DFT results

formula	space group	method	theoretical bandgap [eV]
monoclinic SrIr3O6 (strontium iridium oxide)	C2/m	HSE06	0.0